First-principles data

formula	system	theory	remark	result
O vacancy in the vicinity of the a-InGaZnO4/a-HfO2 interface	6.7 Å into the amorphous InGaZnO4 from interface 2, total charge 0, reaction: the O vacancy + H2 → 2 H on its cations	r2SCAN+rVV10	one path at one site in one model; may include a change elsewhere in the stack; the products have a lower arrangement; not checked against measurements	energy of the transition state relative to the final state 1.12 eV
O vacancy in the vicinity of the a-InGaZnO4/a-SiO2 interface	6.3 Å into the amorphous InGaZnO4 from interface 2, total charge +2, reaction: H in the O vacancy + H on a nearby anion → the vacancy + H2	r²SCAN	one path at one site in one model; the end is hardly a minimum; not checked against measurements	energy of the transition state relative to the final state 0.02 eV
near-interface regular oxygen atom, a-Al2O3 on a-InGa3Zn2O8	1.2 Å into the amorphous Al2O3 from interface 2, total charge +1, reaction: O-H → H on another O, sought towards the channel's middle	r²SCAN	one path at one site in one model; the products have a lower arrangement; not checked against measurements	energy of the transition state relative to the final state 1.23 eV; total-energy change from initial to final state -0.35 eV
otherwise H-terminated Si(001)-(2×1) with nonrebonded SB steps	reaction CH3* + H* → CH4(g) (recombinative desorption) at two neighbouring atoms of a step's edge (Ge-CH3 and Ge-H), in-plane supercell area 4.73 nm²	rev-vdW-DF2//r2SCAN+rVV10	r2SCAN+rVV10 missed its lab check on barriers; a spin crossing wasn't calculated; a state with two lone dangling bonds may have a lower, spin-polarized form; its electronic state is in doubt	reverse activation barrier measured from the adsorbed final state 1.20 eV
SiO2 on (001)-oriented Si	Si dangling bond (backed by three Si, a model of the Pb1 centre) near the interface, 0.6 Å into the Si from interface 2, total charge 0, reaction: Si-H + NH3 → Si-NH2 + H2	r²SCAN	one path at one site in one model; an end point may not be fully relaxed; more than one step, with one saddle converged; not checked against measurements	energy of the transition state relative to the final state 1.56 eV
SiO2(101) surface in the α-cristobalite phase with a silanol number of 4.9 OH/nm² (single silanols)	etch step (*O)SnF3 + HF(g) + H2O(g) → *OH + H2O(g) + SnF4(g) (HF breaking the last Sn-O back bond, with H2O as the proton's relay; once the site has reacted with 2 HF; Sn in place of the reacting Si atom; the site also has a dative bond to *OH), A_cell = 1.63 nm²	r2SCAN+rVV10	this method missed its lab check on barriers; a barrierless path may exist; a higher saddle may lie on the way; other bonds change too; the saddle covers only a later part of the step; the saddle covers only part of the step	E(TS) − E(adsorbed products) 0.54 eV
a Si dangling bond (backed by two N and one O) near the interface of Si4O5N2 on Si(001)	4.1 Å into the amorphous Si4O5N2 from interface 1, total charge 0, reaction: Si-F + H2O → Si-OH + HF	HSE06	one path at one site in one model; an end point may not be fully relaxed; the products have a lower arrangement; not checked against measurements	energy of the transition state relative to the final state 0.87 eV; total-energy change from initial to final state 0.85 eV
clean GaN(10-10) surface	etch step PF3(g) → F (on 1 Ga) + PF2 (on 1 Ga and 1 N) (PF3 breaking its P-F bond), A_cell = 0.99 nm²	HSE06-D3(BJ)//r2SCAN+rVV10	not checked against measurements; the path starts from an adduct; the saddle covers only a later part of the step; the saddle covers only part of the step	backward activation energy E_a,b 1.52 eV
O vacancy in the vicinity of the a-InGaZn4O7/a-Al2O3 interface	0.7 Å into the amorphous Al2O3 from interface 1, total charge +1, reaction: H in the O vacancy → the vacancy + H on a nearby anion	HSE06	one path at one site in one model; the products have a lower arrangement; not checked against measurements	energy of the transition state relative to the final state 0.88 eV; total-energy change from initial to final state 0.87 eV
otherwise H-terminated Si(001)-(2×1) with nonrebonded SB steps	reaction CH3* + H* → CH4(g) (recombinative desorption) at two neighbouring atoms of a step's edge (Si-CH3 and Si-H), in-plane supercell area 4.73 nm²	rev-vdW-DF2//r2SCAN+rVV10	r2SCAN+rVV10 missed its lab check on barriers; a spin crossing wasn't calculated; a state with two lone dangling bonds may have a lower, spin-polarized form; its electronic state is in doubt	reverse activation barrier measured from the adsorbed final state 1.00 eV
aminated monoclinic HfO2(001), with 3.8 bridging NH2 and 3.8 bridging OH per nm²	etch step *Hf + *OH + HF(g) + NH3(g) → *Hf-F + H2O(g) + NH3(g) (HF turning OH into H2O, with NH3 as the proton's relay), 1.06 nm² cell	ωB97M-V//r2SCAN+rVV10	not checked against measurements; other bonds change too; the barrier may be largely the molecule's release from another site; the surface is metastable, as it has a lower form	reverse reaction barrier with the products still adsorbed 0.79 eV; maximum energy climb along the path through desorption, from any state to a later one 1.57 eV
As_2O≡Ga• centre near the interface of Al2O3 on cation-terminated In0.5Ga0.5As(001)	0.5 Å into the In0.5Ga0.5As from interface 2, the lower cation-terminated (001) face of In0.5Ga0.5As against Al2O3, total charge 0, reaction: Ga-H + H′2 → Ga-H′ + HH′	r²SCAN	one path at one site in one model; not checked against measurements	energy of the transition state relative to the final state 0.72 eV
Si dangling bond back-bonded to two Si and one O near the interface of the HfO2/SiO2/Si(001) stack	0.5 Å into the Si from interface 4, the lower (001) face of Si against SiO2, total charge 0, reaction: Si-H → bare Si + H on a nearby anion	HSE06	one path at one site in one model; the products have a lower arrangement; this method missed its lab check	energy of the transition state relative to the final state 0.05 eV; total-energy change from initial to final state 2.60 eV
AlN(10-10) surface with one NH2 on every surface Al atom and one H on every surface N atom	etch step *Al + *NH2 + HF(g) → *Al-F + NH3(g) (HF turning NH2 into NH3), A_cell = 0.93 nm²	HSE06-D3(BJ)//r2SCAN+rVV10	not checked against measurements; a higher saddle may lie on the way; the saddle covers only a later part of the step; the saddle covers only part of the step	E(TS) − E(adsorbed products) 1.29 eV
an O vacancy near the interface of amorphous Al2O3 on amorphous SiO2	1.2 Å into the amorphous Al2O3 from interface 1, total charge +2, reaction: H in the O vacancy + H on a nearby anion → the vacancy + H2	r²SCAN	one path at one site in one model; an end point may not be fully relaxed; more than one step, with one saddle converged; not checked against measurements	energy of the transition state relative to the final state 0.52 eV
(0001) surface of β-Si3N4 terminated by NH2 (6.0 nm⁻²) and NH (6.0 nm⁻²)	etch step (*N)2(*NH)SiBr + HF(g) + H2O(g) → (*N)2SiBrF···*NH2 + H2O(g) (HF adding across the Si-N back bond (to *NH), with H2O as the proton's relay), A_cell = 1.50 nm²	HSE06-D3(BJ)//r2SCAN+rVV10 with a ωB97M-V cluster correction	r2SCAN+rVV10 missed its lab check on barriers; other bonds change too; the product isn't quite the equation's	E(TS) − E(adsorbed products) 2.38 eV